[r2SCAN+rVV10] Ge2Se6Si (I-42d): cell volume per atom = 26.5 Å^3/atom
[r²SCAN] SrMgO2 (P3121): cell volume per atom = 15.3 Å^3/atom